Calculated properties

According to AM05, Ta2PdSb3 (tantalum palladium antimonide) [P-4m2, #115] has a ΔEf of -0.16 eV/atom.

At the LDA+U level, La2TiInO6 [R-3] shows a net spin moment of 0.10 μ_B/atom.

At the r2SCAN level, Sr7MgSi4 [P-43m] (remark: doubtful: the cell and its end members may not have kept one structure) shows a mixing energy relative to Mg2Si and Sr2Si in the Fm-3m structure of 49.22 meV per atom.

According to PET-OMAD-S (machine-learned potential), Al6PAs5 [C222, #21] has a Debye temperature ΘD from the average sound velocity of 381.8 K.

At the PBEsol level, NbMoN2 (niobium molybdenum nitride) [Pnnm, #58] shows a bulk resistivity at room temperature of 26.1 micro-ohm cm.

At the r2SCAN level, the Re-Al-Sn compound ReAlSn [I4mm, #107] shows a volume of 16.4 Å³/atom.

According to HSE06, NaKF2 (sodium potassium fluoride) [R-3m, #166] has a crystal density of 2.637 g/cm^3, an average nearest-neighbour interatomic distance of 2.458 Å, an a of 3.525 Å, a lattice constant c of 17.57 Å and a ⟨d⟩ from the Na site to its 6 NNs of 2.404 Å.

At the r2SCAN+SOC level, MgV3N (magnesium vanadium nitride) [Pm-3m, #221] shows a volume of 12.6 Å³/atom.

According to r2SCAN+SOC, Li2HgPbTe4 [I-42m] (remark: doubtful: the gap is so narrow that the bands may be crossed or inverted) has a calculated Eg of 0.02 eV.

According to PBEsol, Sr2TaO4 (strontium tantalum oxide) [I4/mmm, #139] (at p = 2 GPa) has a volume of 14.1 Å³/atom.

At the r2SCAN level, Pb4CGe3 [P-4m2] (+3% biaxial strain in the (001) plane) shows an a of 4.421 Å, a lattice constant c of 11.90 Å, a crystal density of 7.559 g/cm^3, an average nearest-neighbour interatomic distance of 2.634 Å, a minimum first-shell coordination distance d_min of C of 2.483 Å and a maximum first-shell bond length around carbon of 2.483 Å.

At the PET-OMAD-S (machine-learned potential) level, KLi2Cu3P2 (potassium lithium copper phosphide) [R-3m, #166] (remark: without LO-TO splitting) shows a highest optical phonon frequency at Γ of 404 cm^-1.